Calculated properties

With transition-state theory on optB88-vdW//r2SCAN+rVV10 (no better than guessing on published processes), we obtain for the initial uptake of HfI4 after the inhibitor (dimethylamino)trimethylsilane (100 Pa; a full layer wherever it stays) on clean W(110) vs. a-Si3N4, σ(NH2) = 4.3 nm⁻², σ(NH) = 4.3 nm⁻² (precursor pressure of 10 Pa) (remark: r2SCAN+rVV10 missed its lab check on sticking probabilities; first steps on ideal surfaces, not a film's selectivity; one patch of a glass that a learned potential made; the slab has a lower form; this approach missed its lab check on selectivity; uptake on Si3N4 may be too high; uptake on W(110) is rough) a log10 of the uptake rate ratio of W(110) to Si3N4 at 150 °C of -0.6, a log10 of the uptake rate ratio of W(110) to Si3N4 at 250 °C of -1.3 and a log10 of the uptake rate ratio of W(110) to Si3N4 at 350 °C of -1.8.